tetragonal Au4InBi2Sb in I4/mmm, #139 / r2SCAN+rVV10 / L* (CIELAB colour): 93 / CIE a*: 2 / yellowness (b*): 0.00 / CIELAB chroma: 2
monoclinic Ni3RhSi4 in Pm, #6 / DFT-r2SCAN / L* (CIELAB colour): 75 / CIE a*: -1 / yellowness (b*): 1 / CIELAB chroma: 2
trigonal LaY3Pt8 in P3m1, #156 / DFT-r2SCAN / L* (CIELAB colour): 79 / CIE a*: -1 / yellowness (b*): 1 / CIELAB chroma: 1
tetragonal V2Ni9Ag in P4/mmm, #123 / DFT-r2SCAN / L* (CIELAB colour): 88 / CIE a*: -2 / yellowness (b*): 1 / CIELAB chroma: 2
rhombohedral Sc4PdGaAl2 in R-3m, #166 / DFT-r2SCAN / L* (CIELAB colour): 76 / CIE a*: 0.00 / yellowness (b*): 4 / CIELAB chroma: 4
rhombohedral Th2PbC in R-3m, #166 / DFT-r2SCAN / L* (CIELAB colour): 77 / CIE a*: 1 / yellowness (b*): 6 / CIELAB chroma: 6
SrAu2ZnSi in I-4m2 / DFT-r2SCAN / L* (CIELAB colour): 83 / CIE a*: -2 / yellowness (b*): -6 / CIELAB chroma: 6
tetragonal Y4Rh3In in P4/mmm, #123 / DFT-r2SCAN / L* (CIELAB colour): 68 / CIE a*: 5 / yellowness (b*): -2 / CIELAB chroma: 6
monoclinic C18H8N5S2 in P21/m, #11 / r2SCAN+rVV10 / L* (CIELAB colour): 54 / CIE a*: 8 / yellowness (b*): 21 / CIELAB chroma: 23
monoclinic Ba2PdBi2 in C2/m, #12 / r2SCAN+rVV10 / L* (CIELAB colour): 70 / CIE a*: -2 / yellowness (b*): 0.00 / CIELAB chroma: 2
monoclinic Y2RuGe in P21/m, #11 / DFT-r2SCAN / L* (CIELAB colour): 77 / CIE a*: 1 / yellowness (b*): 1 / CIELAB chroma: 2
PdPtZn in I4mm / DFT-r2SCAN / L* (CIELAB colour): 82 / CIE a*: 1 / yellowness (b*): 5 / CIELAB chroma: 5
monoclinic Pd5Cu2Au5 in C2/m, #12 / DFT-r2SCAN / L* (CIELAB colour): 81 / CIE a*: 1 / yellowness (b*): 5 / CIELAB chroma: 5
orthorhombic Y2AlGe2 in Immm, #71 / DFT-r2SCAN / L* (CIELAB colour): 76 / CIE a*: 1 / yellowness (b*): 1 / CIELAB chroma: 1
hexagonal ScPt2Ga in P63/mmc, #194 / DFT-r2SCAN / L* (CIELAB colour): 74 / CIE a*: 2 / yellowness (b*): 2 / CIELAB chroma: 3
tetragonal MgPd3 in I4/mmm, #139 / DFT-r2SCAN / L* (CIELAB colour): 81 / CIE a*: -1 / yellowness (b*): 1 / CIELAB chroma: 1
orthorhombic HfZrPd2 in Pmc21, #26 / DFT-r2SCAN / L* (CIELAB colour): 77 / CIE a*: 0.00 / yellowness (b*): 8 / CIELAB chroma: 8
cubic YTiFe4 in F-43m, #216 / DFT-r2SCAN / L* (CIELAB colour): 81 / CIE a*: 5 / yellowness (b*): 3 / CIELAB chroma: 6
orthorhombic La2YAl3 in Cmmm, #65 / DFT-r2SCAN / L* (CIELAB colour): 82 / CIE a*: 4 / yellowness (b*): -3 / CIELAB chroma: 5
monoclinic Sc6PtAs2S3 in C2/m, #12 / DFT-r2SCAN / L* (CIELAB colour): 64 / CIE a*: -2 / yellowness (b*): 0.00 / CIELAB chroma: 2
hexagonal Ni4AlAs3 in P-6m2, #187 / DFT-r2SCAN / L* (CIELAB colour): 81 / CIE a*: -4 / yellowness (b*): 11 / CIELAB chroma: 11
TiPt6Zn in P4/mmm / DFT-r2SCAN / L* (CIELAB colour): 84 / CIE a*: -5 / yellowness (b*): -3 / CIELAB chroma: 5
tetragonal Ba4LaSe5 in I4/mmm, #139 / r2SCAN+rVV10 / L* (CIELAB colour): 43 / CIE a*: 0.00 / yellowness (b*): -12 / CIELAB chroma: 12
tetragonal Hf2IrIn in P4/mmm, #123 / DFT-r2SCAN / L* (CIELAB colour): 76 / CIE a*: -1 / yellowness (b*): 1 / CIELAB chroma: 2
tetragonal ZrCrSi in P4/nmm, #129 / DFT-r2SCAN / L* (CIELAB colour): 77 / CIE a*: -3 / yellowness (b*): 8 / CIELAB chroma: 8
cubic Ti3Al2O in P4132, #213 / DFT-r2SCAN / L* (CIELAB colour): 77 / CIE a*: 0.00 / yellowness (b*): 2 / CIELAB chroma: 2
pyrite-type NiAs2 / DFT-r2SCAN / L* (CIELAB colour): 82 / CIE a*: -1 / yellowness (b*): 0.00 / CIELAB chroma: 1
monoclinic Mg3Cu4Al2 in C2/m, #12 / DFT-r2SCAN / L* (CIELAB colour): 86 / CIE a*: 6 / yellowness (b*): 11 / CIELAB chroma: 13
Ca3Ni6Sn5 in Immm / DFT-r2SCAN / L* (CIELAB colour): 75 / CIE a*: 1 / yellowness (b*): 6 / CIELAB chroma: 6
hexagonal BaRh6Si4 in P-6m2, #187 / DFT-r2SCAN / L* (CIELAB colour): 80 / CIE a*: -2 / yellowness (b*): 6 / CIELAB chroma: 7
tetragonal ScMgCo in I4mm, #107 / DFT-r2SCAN / L* (CIELAB colour): 77 / CIE a*: 0.00 / yellowness (b*): 5 / CIELAB chroma: 5
monoclinic Ti2Nb5Mo4 in C2/m, #12 / DFT-r2SCAN / L* (CIELAB colour): 82 / CIE a*: 0.00 / yellowness (b*): 3 / CIELAB chroma: 3